Calculated properties

compound; space group; functional; remark; result
MgVBe2; P3m1; r2SCAN; -; "largest atom-resolved magnetic moment 2.35 Bohr magnetons; spontaneous magnetization 0.26 T; magnitude of the spin polarization at the Fermi level 43 %"
Cs2NiFeO4; R-3; r2SCAN+U; -; "largest atom-resolved magnetic moment 3.62 Bohr magnetons; spontaneous magnetization 0.00 T; energetic preference for ferromagnetism over the lowest-lying alternative ordering -400 meV per magnetic atom"
Y4O5; P2; r2SCAN+rVV10; the magnetic order is undecided; "largest atom-resolved magnetic moment 0.70 Bohr magnetons; spontaneous magnetization 0.02 T; energetic preference for ferromagnetism over the lowest-lying alternative ordering 0.0 meV per magnetic atom"
ZrFe5Ge; Pnma; r2SCAN; -; "largest atom-resolved magnetic moment 2.65 Bohr magnetons; spontaneous magnetization 1.38 T; magnitude of the spin polarization at the Fermi level 20 %; energetic preference for ferromagnetism over the lowest-lying alternative ordering 67 meV per magnetic atom"